Simulation summary

Ca2N [R-3m] | r2SCAN | phonon energy at 50% accumulation of the 77 K electrical resistivity: 21 meV
Sr2AuBi [Fm-3m] | r2SCAN and r2SCAN+rVV10 | maximum polar-mode LO frequency ω_LO: 123 cm⁻¹
AgZn2GaS4 [I-42m] | r2SCAN (remark: signs depend on the cell's orientation) | r41: 2.27 pm/V | r63: 2.18 pm/V
Y4O4S3 [Amm2], at 300 K | r2SCAN | κ-weighted median phonon group velocity for transport along the least conductive direction: 2.4 km s⁻¹ | median τ of heat-carrying phonons along the direction of lowest κ: 19 ps